Task: estimate the r2SCAN+rVV10 result for the monoclinic ScAl3N4 (010)/hexagonal Ru (10-11) interface (remark: an idealized interface; this method failed its lab check).
Answer: clamped-ion inverse interface capacitance -1.4 m²/F and interface contribution to EOT (frozen ions) -0.5 Å

Q: What does r²SCAN give for RuB2 on ZnS(001)?
A: The interfacial energy is 1.86 J m-2.

Q: What does r2SCAN+rVV10 with HSE06 band edges give for a tetragonal GeO2 (100)/monoclinic Al2O3 (100) heterostructure?
A: The valence band offset (GeO2 relative to Al2O3) is -0.85 eV and the conduction band offset (GeO2 relative to Al2O3) is -3.74 eV.

Task: estimate the r2SCAN+rVV10 result for Im-3m Ta(110) on P63/mmc Zr(0001).
Answer: W_sep 4.17 J m-2, d_min (film–substrate) 2.74 Å and work function of Ta minus that of Zr 0.56 eV